Computed values

Cd2HgZn2S5 in R3m; r²SCAN; lattice constant a 4.005 Å; lattice constant c 49.87 Å